Simulation summary

Nb2Pd9Ga [P4/mmm]
functional: r2SCAN
states at the Fermi level per eV per atom of its element (Nb 4d): 2.41
states at the Fermi level per eV per atom of its element (Pd 4d): 0.30
states at the Fermi level per eV per atom of its element (Ga 4s): 0.026
states at the Fermi level per eV per atom of its element (Ga 4p): 0.76

IrNi6V2 [#12]
functional: r2SCAN
states at the Fermi level per eV per atom of its element (V 3d): 0.89
states at the Fermi level per eV per atom of its element (Ni 3d): 0.88
states at the Fermi level per eV per atom of its element (Ir 5d): 0.91